We ran PBEsol on Zn₆O₄SeS in P3̄m1 and found that its density is 6.543 g/cm³, its average nearest-neighbor distance is 2.235 Å, its a is 3.233 Å, its unit-cell parameter c is 15.91 Å and its average Zn-site bond length (first coordination sphere) is 2.243 Å.

When TiHfSrBaO₆ in P4/nmm (-0.75% biaxial strain in the (001) plane) is calculated with PBEsol, the mean atomic volume is 13 Å³ per atom.

We ran PET-MAD-S 1.6 (machine-learned potential) on a freestanding sheet of ZnCdI₄ and found that its average in-plane Young's modulus Y2D is 25.52 N/m.

We ran SevenNet-0 (machine-learned potential) on AlGaN₂ in P3m1 (-1% biaxial strain in the (11-20) plane) and found that its strain energy is 2.404 meV atom⁻¹ and its mean in-plane stress (negative in compression) is -3.452 GPa.

We ran PBE on Ba3Mo2O7 in I4/mmm (remark: doubtful: it includes the strain energy of another functional's geometry) and found that its ΔEf is -2.4 eV per atom.

We ran PBEsol on wurtzite LiF in P6₃mc (+1% biaxial strain in the (11-20) plane) and found that its strain energy is 0.189 meV atom⁻¹ and its mean in-plane stress (negative in compression) is 0.746 GPa.

When a sheet of SnTe2 is calculated with PET-OMAD-S (machine-learned potential), the average in-plane Young's modulus Y2D is 30.05 N/m.

When FeSe in Cmme (+0.5% biaxial strain in the (001) plane) is calculated with r2SCAN, the theoretical Eg is 0.0 eV.

We ran PBE+D3(BJ) on LuAgSSe in I41md and found that its theoretical lowest direct bandgap is 1.819 eV.

When PbZnAg₄Li₂ in R3̄m is calculated with PBE, the mean atomic volume is 18 Å³ per atom.

We ran r2SCAN on Ru₆Ta₅Ti in P2/m (-1% biaxial strain in the (010) plane) and found that its mean density of states in a window of roughly ±0.4 eV centred on EF is 0.556 states/eV per atom, its strain energy is 4.189 meV atom⁻¹ and its mean in-plane stress (negative in compression) is -4.297 GPa.

When Mn₃B₃C in P6₃/mmc is calculated with PBE, the mean atomic volume is 11 Å³ per atom.